Formula, Symmetry, Case, Theory, Remark, Result
rhombohedral bismuth scandium oxide Bi3ScO6, R-3, "(11-20) slab, top layer Bi, then O, from the bulk band edges", r2SCAN, -, conduction band minimum below the vacuum level 2.0 eV
orthorhombic barium germanide Ba2Ge, Pnma, "Nd_Ba, site 4c at 0.15 0.25 0.58", r²SCAN with HSE06 band edges, further charges may be stable; 4f levels left out, donor level (+1/0) above E_v 0.31 eV; donor level (+1/0) below E_c 0.00 eV
MgTi0.5Cr1.5O4, C2/m, random solid solution, r²SCAN+U, -, mean abs. μ_spin in Cr spheres 2.43 μB; mean abs. μ_spin in Ti spheres 0.67 μB
monoclinic GeTa2O6, Cc, "O_i, in the growth that favours it most", r²SCAN with HSE06 band edges, -, defect formation energy at the valence band maximum (q = +2) -0.28 eV; defect formation energy at the valence band maximum (q = +1) 0.99 eV; defect formation energy at the valence band maximum (q = 0) 1.82 eV; defect formation energy at the valence band maximum (q = -2) 6.32 eV
alpha-Al2O3, -, C_O-Cu_i, HSE06, a level of C_O–Cu_i may be missing; another spin is within 0.1 eV, total magnetic moment in charge state +1 2 μB
MgPd2, Pnma, "neutral Pd vacancy, site 4c at 0.16 0.25 0.43, Pd-rich", r2SCAN, -, formation energy before geometry optimization 1.40 eV; change in net magnetisation 0.0 μB
monoclinic Zn2MoO4(TeO3), P21, O_i, r²SCAN with HSE06 band edges, further charges may be stable, unpaired-spin count for q = +2 2; unpaired-spin count for q = 0 0.00; unpaired-spin count for q = -2 0.00
tetragonal Sc2PdAg intermetallic, P4/mmm, "(102) slab, top layer Sc2PdAg, then Sc2PdAg", r2SCAN, -, average surface stress (f_xx + f_yy)/2 (positive in tension) 1.3 N/m
hexagonal niobium chromium germanide NbCrGe, P-62m, dilute limit of Ru doping, r2SCAN, it replaces Cr; with a chemical potential of 0.0 eV for the replaced atom, enthalpy of dissolution of the solute from its elemental form -0.31 eV
monoclinic ordered SrSe0.2S0.8, C2/m, "v_Sr, site 2a at 0 0 0", r²SCAN+rVV10 with HSE06 band edges, -, unpaired-spin count for q = +2 0.00; unpaired-spin count for q = -1 1; unpaired-spin count for q = -2 0.00
Pb0.933Cr0.067Te, Fm-3m, random alloy, r²SCAN+rVV10, -, mean abs. μ_spin in Cr spheres 3.80 μB
FeSi4As4, P1, interstitial H, r²SCAN with HSE06 band edges, -, transition level (+1/-1) above E_v 1.46 eV; transition level (+1/-1) below E_c 0.29 eV